First-principles data

amorphous Al2O3–HfO2–TiO2–Ta2O5 (24.7 mol% Al2O3, 32.9 mol% HfO2, 30.1 mol% TiO2, 12.3 mol% Ta2O5) by r²SCAN (remark: a learned potential made the glass) => εs 17.0
amorphous La65Zr18Al17 oxide by r²SCAN (remark: a learned potential made the glass) => εs 23.5
amorphous TiO2–Nb2O5–Ta2O5 (63.9 mol% TiO2, 29.9 mol% Nb2O5, 6.1 mol% Ta2O5) by r²SCAN (remark: a learned potential made the glass) => εs 28.3
amorphous ZrO2–Al2O3–Ta2O5 (74.2 mol% ZrO2, 21.4 mol% Al2O3, 4.4 mol% Ta2O5) by r²SCAN (remark: a learned potential made the glass) => εs 16.8
amorphous HfO2-ZrO2 (molar ratio 91:9) by r²SCAN (remark: a learned potential made the glass) => εs 21.3
amorphous HfO2–SiO2–Al2O3 (62.7 mol% HfO2, 29.2 mol% SiO2, 8.1 mol% Al2O3) by r²SCAN (remark: a learned potential made the glass) => εs 11.5
amorphous HfO2–ZrO2–Al2O3 (71.2 mol% HfO2, 24.1 mol% ZrO2, 4.7 mol% Al2O3) by r²SCAN (remark: a learned potential made the glass) => εs 18.5
amorphous SnO2–ZnO–Al2O3 (68.1 mol% SnO2, 25.5 mol% ZnO, 6.4 mol% Al2O3) by r²SCAN (remark: a learned potential made the glass) => εs 12.7
amorphous Si0.51Ca0.49O1.16N0.24 by r²SCAN (remark: a learned potential made the glass) => εs 10.3
amorphous Ga2O3–In2O3–SnO2–ZnO (21.3 mol% Ga2O3, 20.6 mol% In2O3, 41.1 mol% SnO2, 17 mol% ZnO) by r²SCAN (remark: a learned potential made the glass) => εs 16.6
amorphous Nb2O5–TeO2 (47.1 mol% Nb2O5, 52.9 mol% TeO2) by r²SCAN (remark: a learned potential made the glass) => εs 24.0
amorphous SiO2–La2O3–TeO2 (38.7 mol% SiO2, 7.5 mol% La2O3, 53.8 mol% TeO2) by r²SCAN (remark: a learned potential made the glass) => εs 13.1
amorphous Al0.37Hf0.32Zr0.31O1.15N0.45 by r²SCAN (remark: a learned potential made the glass) => εs 19.0
amorphous In31Sn31Ge25Si13 oxide by r²SCAN (remark: a learned potential made the glass) => εs 12.2
amorphous ZnO–MgO–Al2O3–SnO2 (46.2 mol% ZnO, 33 mol% MgO, 9.9 mol% Al2O3, 11 mol% SnO2) by r²SCAN (remark: a learned potential made the glass) => εs 11.1
amorphous Si0.64Al0.31B0.05O0.59N0.82 by r²SCAN (remark: a learned potential made the glass) => εs 7.60
amorphous Hf0.93Al0.07O1.17N0.53 by r²SCAN (remark: a learned potential made the glass) => εs 23.0
amorphous Si78Sr22 oxynitride with 59% N by r²SCAN (remark: a learned potential made the glass) => εs 9.60
amorphous ZrO2–Al2O3–Sc2O3 (89.5 mol% ZrO2, 7.2 mol% Al2O3, 3.3 mol% Sc2O3) by r²SCAN (remark: a learned potential made the glass) => εs 21.0
amorphous Ta2O5–ZnO (61.3 mol% Ta2O5, 38.7 mol% ZnO) by r²SCAN (remark: a learned potential made the glass) => εs 19.9
amorphous Hf0.59Sc0.41O1.54N0.17 by r²SCAN (remark: a learned potential made the glass) => εs 22.8
amorphous Hf0.5Y0.5O1.62N0.09 by r²SCAN (remark: a learned potential made the glass) => εs 19.0
amorphous Si0.86B0.14O1.22N0.47 by r²SCAN (remark: a learned potential made the glass) => εs 4.73
amorphous ZnO–Ga2O3 (71.8 mol% ZnO, 28.2 mol% Ga2O3) by r²SCAN (remark: a learned potential made the glass) => εs 12.4